Relaxed structures from a DFT study of interstitial H in amorphous In-Sn-Zn oxide (In:Sn:Zn = 1:1:1)

They can include metastable forms and reference structures, such as a clean host or a free molecule. Learned potentials proposed many of the starting structures, and made any amorphous part.

A periodic cell (HIn20O90Sn20Zn20, charge -1), relaxed in r2SCAN:
151
Lattice="12.3963 0 0 0 12.3963 0 0 0 12.3963" pbc="T T T"
O 2.746 4.75 0.037
O 7.321 1.279 0.089
Sn 8.919 8.093 0.097
Sn 5.506 8.7 0.256
O 1.668 2.312 0.387
O 9.162 6.193 0.572
O 0.516 7.382 0.575
O 7.629 9.54 0.611
O 4.381 1.761 0.733
O 6.623 4.271 0.674
O 11.871 5.006 0.722
O 5.199 10.596 0.673
Zn 10.006 4.392 0.894
In 7.859 11.605 0.965
O 12.126 10.212 1.122
Zn 6.114 2.509 1.217
O 3.052 11.866 1.324
Sn 1.199 4.128 1.359
In 2.5 7.643 1.439
O 9.593 2.425 1.49
In 7.399 5.772 1.73
Zn 1.401 10.942 1.662
O 9.941 11.863 1.71
O 4.619 7.881 1.893
Zn 11.653 6.818 1.982
O 9.989 8.302 1.955
In 11.271 1.326 2.19
In 2.811 1.371 2.229
O 1.879 5.853 2.351
O 6.545 12.035 2.514
O 0.865 0.288 2.582
O 12.317 3.121 2.577
O 2.685 3.39 2.629
O 2.222 9.37 2.618
In 4.586 11.082 2.63
In 10.659 10.176 2.707
O 8.893 4.775 2.935
O 7.051 7.406 2.933
Zn 8.46 2.916 3.021
O 6.441 2.714 3.162
O 5.013 5.393 3.524
Zn 8.717 8.159 3.538
O 4.272 0.579 3.743
Sn 5.203 7.461 3.736
Sn 2.989 5.01 3.826
O 11.583 6.514 3.812
O 8.968 10.038 3.984
Sn 6.483 0.851 4.089
O 4.757 9.612 4.128
O 8.48 1.403 4.233
O 11.181 0.91 4.277
O 3.221 7.196 4.325
O 11.903 10.575 4.279
Zn 0.282 3.251 4.441
In 10.03 5.475 4.62
Sn 2.576 9.132 4.614
Sn 0.58 12.321 4.554
O 2.253 11.108 4.935
In 5.776 3.953 4.957
O 1.34 4.835 4.998
O 1.402 1.714 5.125
O 10.657 3.537 5.157
O 3.707 3.682 5.249
O 8.866 7.118 5.157
Zn 0.473 6.563 5.445
O 0.809 8.496 5.391
O 6.887 11.698 5.429
Zn 3.526 1.617 5.456
O 5.672 1.896 5.631
Sn 9.871 1.61 5.704
O 5.571 7.354 5.685
Sn 8.675 10.572 5.854
O 7.194 5.013 6.047
Sn 12.039 9.903 6.223
In 5.461 10.227 6.181
Sn 7.402 7.117 6.521
O 7.323 9.23 6.45
O 3.562 9.302 6.512
O 0.184 11.85 6.497
O 11.418 5.866 6.648
O 9.348 12.243 6.723
Zn 2.5 4.599 6.763
O 10.198 9.572 6.771
O 8.303 2.301 6.895
Zn 11.612 3.831 6.971
Zn 2.493 11.027 7.004
O 2.849 0.642 7.119
O 1.963 6.588 7.107
O 11.208 1.843 7.172
In 6.617 1.128 7.342
In 0.844 1.403 7.319
In 4.069 7.158 7.282
O 4.34 5.05 7.517
O 1.103 3.528 7.632
In 8.233 4.19 7.678
O 5.381 11.832 7.663
O 0.909 9.778 7.83
O 8.649 6.41 7.951
O 6.164 7.313 8.164
O 10.196 4.175 8.312
O 5.105 2.221 8.396
Sn 10.554 6.195 8.436
H 5.336 9.654 8.416
In 1.209 7.79 8.723
O 11.281 8.034 8.737
In 9.566 0.086 8.864
O 8.496 10.476 8.92
In 3.848 0.563 8.973
Sn 5.066 4.109 9.132
O 7.456 0.526 9.222
O 0.655 0.554 9.219
O 3.321 7.755 9.184
O 2.86 11.016 9.17
In 6.485 10.909 9.349
Zn 1.292 4.239 9.422
O 7.089 4.348 9.359
Sn 9.946 9.284 9.537
Zn 3.982 9.479 9.576
Sn 0.82 10.954 9.597
O 11.085 10.992 9.59
O 10.047 1.664 10.049
O 3.19 4.084 9.955
O 1.224 6.113 10.098
Sn 6.628 7.257 10.084
Zn 10.634 3.621 10.157
O 10.826 5.704 10.328
O 5.222 5.844 10.382
O 8.542 7.921 10.359
O 0.953 9.137 10.421
O 0.144 3.199 10.557
O 5.762 9.078 10.619
O 5.178 12.163 10.551
Zn 6.41 1.327 10.69
O 2.818 1.351 10.692
In 3.214 6.279 10.85
O 5.42 3.012 10.95
Sn 0.718 1.384 11.138
Zn 7.266 4.144 11.296
Zn 12.26 6.048 11.51
O 0.712 11.748 11.516
O 9.165 3.636 11.573
O 10.425 9.197 11.565
O 9.081 11.981 11.594
Sn 3.499 2.979 11.726
Sn 9.326 1.641 11.947
O 3.558 7.999 12.023
Zn 0.037 8.934 12.044
In 11.02 11.406 12.126
O 6.799 7.17 12.233
Zn 4.214 12.175 12.2
O 11.396 1.168 12.392

A periodic cell (HIn20O90Sn20Zn20, charge -1), relaxed in HSE06:
151
Lattice="12.3963 0 0 0 12.3963 0 0 0 12.3963" pbc="T T T"
O 2.742 4.721 0.032
O 7.341 1.286 0.075
Sn 8.907 8.12 0.111
Sn 5.47 8.68 0.27
O 1.669 2.301 0.376
O 9.162 6.225 0.561
O 0.517 7.386 0.579
O 7.64 9.564 0.624
O 4.376 1.757 0.72
O 6.649 4.278 0.671
O 11.893 4.995 0.72
O 5.174 10.559 0.702
Zn 10.016 4.398 0.88
In 7.906 11.612 0.993
O 12.135 10.226 1.123
Zn 6.114 2.516 1.205
Sn 1.21 4.109 1.356
O 3.066 11.857 1.357
O 9.608 2.408 1.483
In 2.493 7.619 1.458
In 7.42 5.781 1.714
Zn 1.414 10.924 1.727
O 9.966 11.863 1.732
O 4.607 7.866 1.909
Zn 11.649 6.821 1.979
O 9.983 8.313 1.963
In 11.285 1.327 2.191
In 2.821 1.363 2.221
O 1.899 5.824 2.345
O 6.558 12.067 2.496
O 0.875 0.293 2.598
O 12.33 3.113 2.568
O 2.681 3.369 2.636
O 2.196 9.328 2.635
In 4.619 11.098 2.648
In 10.667 10.169 2.71
O 8.909 4.778 2.908
O 7.033 7.379 2.94
Zn 8.471 2.915 3.004
O 6.452 2.712 3.16
O 4.991 5.386 3.542
Zn 8.69 8.168 3.544
O 4.291 0.584 3.74
Sn 5.19 7.444 3.742
Sn 2.987 4.99 3.828
O 11.582 6.503 3.811
O 8.974 10.041 3.977
Sn 6.5 0.859 4.089
O 4.752 9.612 4.118
O 8.484 1.417 4.243
O 11.185 0.927 4.279
O 3.22 7.199 4.329
O 11.905 10.591 4.273
Zn 0.282 3.247 4.436
In 10.029 5.474 4.597
Sn 2.584 9.129 4.619
Sn 0.576 12.33 4.561
In 5.774 3.946 4.948
O 2.239 11.098 4.927
O 1.35 4.838 4.997
O 1.397 1.71 5.134
O 8.841 7.086 5.146
O 10.643 3.552 5.158
O 3.714 3.682 5.255
Zn 0.469 6.569 5.448
O 0.814 8.509 5.385
O 6.891 11.678 5.382
Zn 3.527 1.619 5.457
O 5.692 1.897 5.625
Sn 9.868 1.615 5.708
O 5.572 7.359 5.686
Sn 8.678 10.578 5.837
O 7.159 5.011 6.059
Sn 12.047 9.911 6.208
In 5.476 10.232 6.157
O 7.331 9.235 6.434
Sn 7.395 7.116 6.522
O 3.585 9.318 6.504
O 0.196 11.846 6.492
O 11.43 5.879 6.674
O 10.208 9.588 6.715
O 9.332 12.244 6.724
Zn 2.494 4.614 6.77
O 8.299 2.299 6.896
Zn 11.603 3.843 6.976
Zn 2.488 11.033 6.993
O 2.844 0.65 7.123
O 11.22 1.853 7.144
O 1.978 6.613 7.117
In 0.844 1.411 7.319
In 4.078 7.16 7.295
In 6.604 1.155 7.357
O 4.332 5.061 7.546
O 1.103 3.53 7.636
O 5.392 11.838 7.632
In 8.222 4.191 7.664
O 0.889 9.77 7.827
O 8.638 6.402 7.94
O 6.173 7.335 8.171
O 10.172 4.186 8.301
O 5.085 2.216 8.405
Sn 10.537 6.202 8.433
H 5.367 9.67 8.433
In 1.22 7.795 8.732
O 11.234 8.041 8.747
In 9.542 0.064 8.869
In 3.836 0.558 8.969
O 8.492 10.47 8.954
Sn 5.067 4.103 9.137
O 0.643 0.548 9.206
O 7.44 0.516 9.216
O 3.33 7.764 9.19
O 2.837 11.024 9.157
O 7.079 4.277 9.341
In 6.477 10.926 9.328
Zn 1.299 4.235 9.432
Sn 9.937 9.287 9.576
Zn 3.969 9.498 9.573
Sn 0.796 10.956 9.577
O 11.07 10.986 9.581
O 10.018 1.643 10.044
O 3.204 4.102 9.965
Zn 10.629 3.606 10.132
O 1.25 6.121 10.1
Sn 6.606 7.306 10.095
O 10.859 5.691 10.299
O 5.252 5.852 10.373
O 8.52 7.935 10.378
O 0.935 9.148 10.406
O 0.14 3.177 10.54
O 5.158 12.156 10.544
O 5.728 9.086 10.645
Zn 6.397 1.318 10.698
O 2.796 1.376 10.661
In 3.235 6.264 10.845
O 5.405 3.01 10.955
Sn 0.719 1.378 11.125
Zn 7.277 4.137 11.285
Zn 12.276 6.037 11.506
O 0.697 11.752 11.486
O 9.181 3.627 11.573
O 10.418 9.201 11.581
O 9.107 11.986 11.632
Sn 3.491 2.966 11.717
Sn 9.339 1.64 11.947
O 3.549 7.951 12.049
Zn 0.047 8.943 12.05
In 11.039 11.42 12.145
O 6.787 7.2 12.245
Zn 4.235 12.148 12.223
O 11.405 1.17 12.388

A periodic cell (HIn20O90Sn20Zn20, charge -1), relaxed in r2SCAN:
151
Lattice="12.3963 0 0 0 12.3963 0 0 0 12.3963" pbc="T T T"
O 11.424 1.185 0.032
O 2.768 4.716 0.006
Sn 8.929 8.314 0.03
O 7.361 1.399 0.115
Sn 5.6 8.817 0.092
O 7.585 9.832 0.263
O 1.673 2.283 0.415
O 6.657 4.48 0.453
O 9.308 6.374 0.452
O 0.636 7.417 0.521
O 11.945 5.038 0.701
O 5.07 10.603 0.682
O 4.411 1.833 0.829
Zn 10.056 4.519 0.958
In 7.852 11.762 0.976
Zn 6.139 2.73 1.087
O 12.099 10.221 1.24
Sn 1.232 4.093 1.321
In 2.594 7.728 1.412
O 3.029 11.919 1.373
O 9.631 2.465 1.506
In 7.515 5.957 1.582
Zn 1.379 10.982 1.699
O 4.676 7.879 1.785
O 9.919 11.947 1.785
O 9.627 8.619 1.959
Zn 12.132 6.625 2.068
In 11.297 1.369 2.206
In 2.874 1.392 2.306
O 1.838 5.883 2.302
O 0.894 0.343 2.629
O 12.31 3.187 2.586
O 2.29 9.428 2.624
In 4.548 11.05 2.638
O 6.56 11.955 2.602
O 2.662 3.409 2.656
O 8.956 4.827 2.803
In 10.573 10.256 2.82
Zn 8.437 2.969 2.961
O 6.433 2.739 3.107
O 7.056 7.345 3.056
O 4.936 5.358 3.443
Sn 5.171 7.423 3.667
Zn 8.627 8.271 3.655
O 4.299 0.563 3.806
Sn 2.944 5.037 3.83
O 11.587 6.606 3.815
Sn 6.485 0.869 4.095
O 4.763 9.57 4.131
O 8.467 1.469 4.21
O 3.171 7.205 4.217
O 11.26 0.957 4.283
O 9.041 10.058 4.283
O 11.948 10.587 4.307
Zn 0.319 3.215 4.446
In 10.049 5.484 4.55
Sn 2.584 9.123 4.63
Sn 0.637 12.318 4.583
In 5.746 3.953 4.874
O 1.304 4.844 4.989
O 2.295 11.091 4.979
O 1.455 1.711 5.187
O 10.63 3.531 5.167
O 8.87 7.064 5.197
O 3.693 3.707 5.277
O 0.822 8.503 5.415
Zn 3.572 1.603 5.549
Zn 0.473 6.578 5.484
Sn 9.893 1.567 5.644
O 5.474 7.127 5.632
O 6.869 11.787 5.624
O 5.708 1.915 5.666
O 7.225 4.902 6.014
In 5.451 10.197 6.136
Sn 12.056 9.925 6.239
Sn 8.662 10.466 6.188
O 7.218 9.094 6.31
Sn 7.316 7.006 6.456
O 3.596 9.242 6.537
O 0.211 11.864 6.518
O 11.394 5.864 6.621
O 9.598 12.154 6.6
Zn 2.494 4.588 6.778
O 10.285 9.437 6.934
O 8.369 2.041 6.996
Zn 11.576 3.812 6.958
O 1.981 6.566 7.086
Zn 2.547 10.939 7.076
O 2.902 0.536 7.187
O 11.178 1.794 7.222
In 6.576 0.884 7.344
In 0.878 1.383 7.348
In 4.094 7.115 7.357
O 1.054 3.515 7.598
In 8.201 3.985 7.609
O 4.298 4.983 7.657
O 0.936 9.776 7.836
O 5.424 11.425 7.899
O 8.572 6.458 8.027
O 6.138 7.29 8.148
O 10.13 4.187 8.265
O 5.076 1.98 8.396
Sn 10.525 6.207 8.391
O 8.459 10.464 8.499
In 9.713 0.386 8.639
In 1.193 7.766 8.706
O 11.356 7.978 8.81
In 3.867 0.375 9.095
Sn 4.986 3.859 9.148
O 7.554 0.487 9.226
O 0.729 0.558 9.249
O 3.286 7.697 9.212
O 7.011 4.044 9.252
Sn 10.012 9.414 9.323
O 2.848 10.907 9.306
Zn 1.259 4.189 9.407
O 11.084 11.11 9.378
Sn 0.791 10.938 9.609
In 6.666 10.875 9.598
Sn 7.199 6.818 9.821
O 3.092 3.784 9.908
O 10.078 1.767 10.062
Zn 10.706 3.657 10.136
O 1.19 6.058 10.073
Zn 3.682 9.34 10.136
O 10.83 5.676 10.266
O 8.604 8.292 10.275
O 0.987 9.122 10.443
O 5.654 9.243 10.455
O 0.177 3.157 10.598
O 5.071 5.636 10.582
O 5.291 12.203 10.647
Zn 6.504 1.37 10.669
O 2.851 1.112 10.877
In 3.109 6.284 10.872
O 5.355 2.924 10.972
Zn 7.631 4.5 11.146
Sn 0.722 1.332 11.181
H 5.417 5.308 11.441
Zn 12.208 6.107 11.485
O 10.518 9.365 11.502
O 0.617 11.693 11.526
O 9.312 3.72 11.628
O 9.107 12.089 11.617
Sn 3.469 2.884 11.737
O 3.569 8.127 11.904
Sn 9.376 1.717 11.964
Zn 0.018 8.988 12.086
In 10.972 11.413 12.237
Zn 4.181 12.236 12.22
O 6.932 7.357 12.379

A periodic cell (HIn20O90Sn20Zn20, charge -1), relaxed in HSE06:
151
Lattice="12.3963 0 0 0 12.3963 0 0 0 12.3963" pbc="T T T"
O 11.435 1.188 0.035
O 6.941 7.396 0.036
Sn 8.911 8.338 0.044
O 7.382 1.404 0.104
Sn 5.603 8.831 0.097
O 7.585 9.866 0.262
O 1.676 2.278 0.4
O 6.661 4.492 0.467
O 9.313 6.407 0.464
O 0.66 7.426 0.52
O 11.975 5.03 0.698
O 5.052 10.594 0.693
O 4.404 1.837 0.824
Zn 10.062 4.539 0.933
In 7.879 11.779 0.982
Zn 6.138 2.731 1.079
Sn 1.257 4.079 1.308
O 12.099 10.237 1.251
In 2.606 7.734 1.427
O 3.039 11.912 1.411
O 9.65 2.462 1.5
In 7.526 5.968 1.579
O 4.676 7.89 1.794
Zn 1.383 10.974 1.765
O 9.928 11.953 1.801
O 9.596 8.657 1.964
Zn 12.173 6.601 2.067
In 11.312 1.38 2.207
In 2.889 1.389 2.305
O 1.872 5.866 2.281
O 12.339 3.183 2.575
O 2.259 9.397 2.645
In 4.587 11.077 2.644
O 6.576 11.989 2.594
O 0.902 0.354 2.652
O 2.67 3.402 2.652
O 8.963 4.83 2.791
In 10.565 10.265 2.831
Zn 8.45 2.966 2.95
O 6.445 2.74 3.114
O 7.041 7.322 3.072
O 4.926 5.362 3.464
Sn 5.161 7.42 3.667
Zn 8.602 8.28 3.662
O 4.312 0.573 3.804
Sn 2.949 5.029 3.825
O 11.595 6.583 3.807
Sn 6.497 0.879 4.102
O 4.759 9.586 4.117
O 8.47 1.478 4.218
O 3.173 7.212 4.211
O 11.254 0.974 4.285
O 9.042 10.06 4.296
O 11.938 10.607 4.308
Zn 0.328 3.221 4.439
In 10.052 5.482 4.528
Sn 2.592 9.127 4.636
Sn 0.625 12.331 4.595
In 5.743 3.944 4.867
O 1.32 4.855 4.98
O 2.265 11.084 4.988
O 1.442 1.711 5.204
O 10.623 3.541 5.168
O 8.852 7.031 5.187
O 3.698 3.714 5.275
O 0.827 8.518 5.407
Zn 0.469 6.587 5.486
Zn 3.572 1.606 5.557
Sn 9.886 1.568 5.649
O 5.472 7.158 5.632
O 6.856 11.791 5.609
O 5.714 1.917 5.661
O 7.181 4.909 6.041
In 5.469 10.188 6.117
Sn 12.076 9.937 6.229
Sn 8.688 10.45 6.2
O 7.234 9.097 6.298
Sn 7.309 7.007 6.448
O 3.612 9.254 6.519
O 0.195 11.875 6.517
O 11.401 5.872 6.64
O 9.551 12.166 6.618
Zn 2.473 4.599 6.781
O 10.315 9.452 6.905
O 8.347 2.05 6.971
Zn 11.549 3.816 6.967
O 1.987 6.592 7.095
Zn 2.558 10.944 7.077
O 2.896 0.549 7.201
O 11.162 1.791 7.219
In 6.579 0.867 7.331
In 0.867 1.39 7.356
In 4.098 7.108 7.37
O 1.031 3.519 7.597
In 8.166 3.969 7.604
O 4.262 4.983 7.694
O 0.932 9.781 7.833
O 5.431 11.406 7.879
O 8.577 6.511 8.024
O 6.144 7.291 8.137
O 10.081 4.209 8.248
O 5.099 1.957 8.402
Sn 10.515 6.216 8.382
O 8.465 10.416 8.507
In 9.713 0.37 8.65
In 1.195 7.775 8.711
O 11.333 7.983 8.813
In 3.862 0.38 9.1
Sn 4.97 3.834 9.149
O 7.561 0.455 9.203
O 0.729 0.552 9.247
O 6.984 4.04 9.241
O 3.286 7.717 9.211
O 2.835 10.916 9.302
Zn 1.275 4.172 9.423
Sn 10.014 9.409 9.362
O 11.075 11.101 9.361
Sn 0.78 10.939 9.597
In 6.659 10.869 9.569
Sn 7.233 6.813 9.79
O 3.082 3.642 9.87
O 10.042 1.766 10.058
Zn 10.694 3.646 10.112
O 1.234 6.056 10.07
Zn 3.702 9.359 10.117
O 10.887 5.654 10.225
O 8.614 8.286 10.301
O 0.959 9.129 10.429
O 5.655 9.267 10.472
O 0.167 3.124 10.578
O 5.016 5.576 10.573
O 5.288 12.19 10.631
Zn 6.507 1.346 10.663
O 2.849 1.062 10.904
In 3.119 6.326 10.889
O 5.353 2.905 10.972
Zn 7.608 4.495 11.148
Sn 0.724 1.32 11.179
H 5.375 5.263 11.425
Zn 12.243 6.088 11.475
O 10.509 9.381 11.519
O 0.59 11.691 11.503
O 9.307 3.722 11.622
O 9.136 12.108 11.642
Sn 3.467 2.855 11.722
O 3.58 8.129 11.92
Sn 9.392 1.726 11.969
Zn 0.02 8.999 12.099
Zn 4.165 12.221 12.216
In 10.981 11.422 12.262
O 2.756 4.686 12.357
